crystal & space group & case & functional & result \\
\hline
Ni₃Pt₃FeMn & No. 12 & - & DFT (PBEsol) & softest optical mode frequency at q = 0 (negative if unstable) 66.01 cm⁻¹ \\
C₁₀H₁₄O₄Pt & No. 2 & at 1.5 gigapascals & r2SCAN+rVV10 & softest optical mode frequency at q = 0 (negative if unstable) 59.36 cm⁻¹ \\
Ni3Sb & I4/mmm & - & HSE06 hybrid DFT & softest optical mode frequency at q = 0 (negative if unstable) 165.7 cm⁻¹ \\
PtNiNb₆ & No. 200 & - & HSE06 hybrid DFT & softest optical mode frequency at q = 0 (negative if unstable) 75.16 cm⁻¹ \\
Cu₆IrNi & No. 123 & - & PET-OMat-S (machine-learned potential) & softest optical mode frequency at q = 0 (negative if unstable) 95.73 cm⁻¹ \\
Ge₃PbC₄ & No. 6 & - & GFN1-xTB (tight binding) & softest optical mode frequency at q = 0 (negative if unstable) 37.87 cm⁻¹ \\
SrHSeBr & No. 186 & - & N12 & softest optical mode frequency at q = 0 (negative if unstable) 42.66 cm⁻¹; one-third of the trace of the high-frequency dielectric tensor 3.400; polarization-averaged long-wavelength refractive index 1.844; n_e − n_o -0.075 \\
GaTiCl₆ & No. 148 & - & r2SCAN meta-GGA & softest optical mode frequency at q = 0 (negative if unstable) 84.55 cm⁻¹ \\
Ga2AlPAs2 & Imm2 & -1% biaxial strain in the (010) plane & DFT (PBEsol) & softest optical mode frequency at q = 0 (negative if unstable) 70.77 cm⁻¹ \\
CoMnLaP₂ & No. 22 & - & MACE-MPA-0 (machine-learned potential) & softest optical mode frequency at q = 0 (negative if unstable) 79.11 cm⁻¹ \\
CrMo₆Ti & No. 65 & - & DFT (PBEsol) & softest optical mode frequency at q = 0 (negative if unstable) 163.0 cm⁻¹ \\
C20H20AsF6O4S12 & P-1 & at 4 GPa & rVV10 & softest optical mode frequency at q = 0 (negative if unstable) 48.00 cm⁻¹ \\
SrGeCl6 & R-3m & - & DFT (PBEsol) & softest optical mode frequency at q = 0 (negative if unstable) -28.37 cm⁻¹ \\
Zn₆SSe₄Te & No. 156 & - & MACE-MPA-0 (machine-learned potential) & softest optical mode frequency at q = 0 (negative if unstable) 27.67 cm⁻¹ \\
Al₅Ni₂Mn & No. 139 & - & MACE-MPA-0 (machine-learned potential) & softest optical mode frequency at q = 0 (negative if unstable) 120.7 cm⁻¹ \\
CsKP3 & Fmmm & - & DFT (PBEsol) & softest optical mode frequency at q = 0 (negative if unstable) -48.46 cm⁻¹ \\